DFT results

hcp-Ru STGB (202̄1)[12̄10] with Cl solute, Ru substitutional site, 1.2 Å off the boundary plane, 1 solute/0.72 nm² by DFT-r2SCAN (remark: this method missed its lab check) => segregation energy relative to a substitutional site in bulk Ru (negative = favorable segregation) -1.48 eV